AuPt6As in Fm-3m, cubic, at the lattice parameters of Pt6AuSb | SCAN | calculated electronic band gap: 0.00 eV
ZrSnCl6 in R-3, rhombohedral | HSE12s | calculated electronic band gap: 3.17 eV
ordered In0.25Ga0.75As in P3m1, trigonal | PET-MAD-S 1.6 (machine-learned potential) | formation energy per atom: -0.39 eV per atom
In2AlP2As in P3m1, +1% biaxial strain in the (0001) plane, other dimensions held | r2SCAN+D3(BJ) | calculated lowest direct bandgap: 1.344 eV